| compound | system | method | remark | phonon frequency f_50 at 50% of the accumulated κph [THz] | phonon mean free path at 50% cumulative thermal conductivity [nm] |
|---|---|---|---|---|---|
| 4H-CSi | Ni at an interstitial site (Ni_i), 4H polytype, neutral, 1e20 defects/cm³, 300 K, relaxation-time approximation | HSE06 (partly with r2SCAN force constants) + T-matrix and Boltzmann transport | the same calculation in r2SCAN missed its lab check; from a small supercell, whose images affect the defect strongly | 2.7 | 1000 |